At the HSE06 on r²SCAN geometries level, an O atom (bonded to 2 Ga and 1 Zn; 2.62 Å from the defect) at interstitial H (charge -1; as a hydroxyl; nearest metals Zn at 2.4 Å, Ga at 2.4 Å, Ga at 2.5 Å, Ga at 2.6 Å and In at 2.7 Å) in low-density amorphous InGaZnO4 (5.53 g/cm³) (remark: such values missed their lab check; a learned potential made the glass; metals trap two of the electrons, and in HSE06 such forms are almost never as stable as charge +1; includes a lasting rearrangement of the glass) shows a ¹⁷O quadrupolar coupling constant C_Q of 5.43 MHz.